Calculated properties

ωB97X-D3(BJ) gives gaseous Si(NH2)(OMe)2 (name: amidodimethoxosilicon) a zero-point energy of 3.037 eV. ωB97X-D3(BJ) predicts that gaseous OsMe2 (name: dimethylosmium) has a zero-point energy of 1.890 eV. ωB97X-D3(BJ) predicts that gaseous BH(OiPr) (name: hydrido(isopropoxo)boron) has a zero-point energy of 2.987 eV. ωB97X-D3(BJ) predicts that gaseous Mg(NH2)(NEt2)⁻ (doublet, anion of: amido(diethylamido)magnesium) has a zero-point energy of 4.385 eV.